First-principles data

Q: What does RPA@r²SCAN give for BiSb [R3m] (remark: doubtful: it includes the strain energy of another functional's geometry)?
A: The enthalpy of mixing ΔH<sub>mix</sub> with respect to pure R-3m bismuth and R-3m antimony is -3.639 meV per atom.